DFT results

Q: What does B3LYP-D4/C-PCM with no outer waters give for [Zn(C₂H₇O₇P₂)(H₂O)₄]+ in water (octahedral, singlet, ligand bound by 2 phosphoryl O, protonated at alcohol O and phosphoryl O ×3; ligand, in any protonation state: 1-hydroxyethane-1,1-diphosphonate)?
A: The shortest bond length from Zn to the ligand's phosphoryl O is 2.070 Å, the longest bond length from Zn to the ligand's phosphoryl O is 2.139 Å, the length of the shortest Zn–OH₂ bond is 2.113 angstrom and the maximum Zn–O(water) bond length is 2.223 angstrom.